compound	symmetry	case	method	remark	result
Al2Te5	Cmc21	-	GW (G0W0 from r²SCAN)	-	calculated electronic band gap 1.72 eV
monoclinic HfPt2Se3Te3	Cm	atomically thin sheet, 2-layer stack	r²SCAN	-	E_vac − E_CBM 4.58 eV
triclinic NaAuPbTe2 (sodium gold lead telluride)	P-1	-	GGA-PBEsol	-	calculated largest gap near EF 0.801 eV; calculated HOMO-LUMO energy gap ΔEHL 0.801 eV
Fe2BiSbO8	Immm	-	HSE	not the ground state	formation enthalpy -1.32 eV atom⁻¹
hexagonal gadolinia	-	(0001) slab, 5.8 Å thick film	r²SCAN	-	total magnetic moment per atom 2.80 μ_B/atom
monoclinic Au2AsPO8	C2	-	r²SCAN	-	avg. distance from P to its 4 NNs 1.546 Å; avg. distance from As to its 4 NNs 1.707 Å
Sn2GeS3Se3	P3m1	Br substituting for S (site 2 of 3), 1 in 12	HSE06+D3(BJ)	-	calculated largest gap near EF 0.969 eV; calculated HOMO-LUMO energy gap ΔEHL 0.000 eV
tetragonal Ti4Pt3NiGe4 (titanium platinum nickel germanide)	P-4m2	As atom occupying a Ge lattice site (AsGe) (4-fold site), 1 out of 16	HSE	-	calculated largest gap near EF 0.926 eV; calculated HOMO-LUMO energy gap ΔEHL 0.000 eV
orthorhombic LiZnCl3 (lithium zinc chloride)	Cmc2_1	atomically thin sheet, thickness 1 layer	r²SCAN+D3(BJ)	-	E_vac − E_CBM 2.74 eV
tetragonal Ni7SiAl8	I4/mmm	near configuration	r²SCAN	-	density of states within about 0.4 eV of the Fermi energy 0.312 states/eV per atom; binding energy Eb of the defect pair (negative for attraction) 0.118 eV
tetragonal intermetallic TiTaCu	P4/nmm	(100) slab, 4.8 Å thick film	GGA-PBEsol	-	workfunction 3.72 eV
rhombohedral YZrP2 (yttrium zirconium phosphide)	R-3m	(10-10) slab, 7.7 Å thick film	PET-OMat-S (machine-learned potential)	-	surface energy per unit area 1.71 J m-2
cubic Nb3Ga2C (niobium gallium carbide)	P4_132	(001) slab, 3.5 Å thick film	SOGGA	doubtful: it includes the strain energy of another functional's geometry	surface energy per unit area 2.83 J m-2
HfZrTaTe4Se2	Cm	-	DFT-LDA	doubtful: it includes the strain energy of another functional's geometry	ΔE_mix vs. Cm HfZrTaTe6 and Cm HfZrTaSe6 -0.353 meV/atom
tetragonal TaMoN (tantalum molybdenum nitride)	P4/nmm	Ca atom occupying a Ta lattice site (CaTa), 1 out of 8	HSE	-	ΔE_sub 0.79 eV
tetragonal Pd2MnTe4 (palladium manganese telluride)	I4_1/amd	As atom occupying a Te lattice site (AsTe), 1 out of 16	GGA-PBEsol	-	ΔE_sub 0.38 eV
tetragonal intermetallic TiMn2Ga5	I4/mmm	(100) slab, 7.6 Å thick film	GGA-PBEsol	-	density of states within about 0.2 eV of the Fermi energy 0.590 states/eV per atom; spin polarization P close to the Fermi level -9.25 %; largest local magnetic moment (spin contribution) 3.135 μB
orthorhombic NbW2ReSe8 (niobium tungsten rhenium selenide)	Imm2	-	r²SCAN+rVV10	-	unit-cell edge length a 3.311 Å; length of lattice vector b 26.28 Å; c-axis length 5.744 Å
monoclinic intermetallic Ta2Nb4MoW5	Cm	-	r²SCAN	-	formation enthalpy -0.06 eV atom⁻¹
trigonal Li2SrSe2 (lithium strontium selenide)	P-3m1	neutral Sr interstitial (Sr_i), 30 atoms per supercell, pure elements as reference	WC	doubtful: it includes the strain energy of another functional's geometry	ΔEf 2.30 eV
TaRh5Ga4	P4/mmm	(110) surface, 6.2 Å film	r²SCAN	doubtful	density of states within about 0.2 eV of the Fermi energy 0.627 states/eV per atom
hexagonal Mo2Ga2C (molybdenum gallium carbide)	P6_3/mmc	Si atom occupying a Ga lattice site (SiGa), 1 out of 16	r²SCAN	-	density of states within about 0.4 eV of the Fermi energy 0.381 states/eV per atom
tetragonal CaScSe2 (calcium scandium selenide)	P4/mmm	Na atom occupying a Ca lattice site (NaCa), 1 out of 8	r²SCAN+SOC	-	density of states within about 0.4 eV of the Fermi energy 0.420 states/eV per atom
Sc3Pt2Ag3	P31m	-	HSE	-	density of states within about 0.4 eV of the Fermi energy 0.489 states/eV per atom
spinel MgTi2O4	-	Ni atom occupying a Ti lattice site (NiTi), 12.5% Ni doping	HSE12	-	density of states within about 0.4 eV of the Fermi energy 0.062 states/eV per atom; spin polarization P close to the Fermi level 100 %; total spin magnetic moment of the cell 4 μB; largest local magnetic moment (spin contribution) 1.757 μB
La2FeIn8	P4/mmm	Ni substituting for Fe, 1 in 4	r²SCAN+rVV10	not the ground state	ΔE_sub -0.99 eV
orthorhombic Ca2HfO4 (calcium hafnium oxide)	Pbam	(100) slab, 8.5 Å thick film	HISS	-	E_vac − E_CBM 3.11 eV
tetragonal Ti4VGe3 (titanium vanadium germanide)	I4/mcm	(101) slab, 11.1 Å thick film	GGA-PBEsol	-	density of states within about 0.2 eV of the Fermi energy 1.061 states/eV per atom
intermetallic MgNbCo2	-	thin (110)-oriented layer, ~9 Å thick, outermost Co replaced by Ir	optB86b-vdW	-	calculated electronic band gap 0.00 eV
triclinic NbNi2Te2Se	P-1	-	HSE03	-	density of states within about 0.4 eV of the Fermi energy 0.344 states/eV per atom
RhSbSe4	C2/m	sheet, 1 layer	r²SCAN	-	E_vac − E_CBM 4.86 eV
rhombohedral In3Se4 (indium selenide)	R-3m	atomically thin sheet, thickness 1 layer	DFT-LDA	doubtful	workfunction 5.21 eV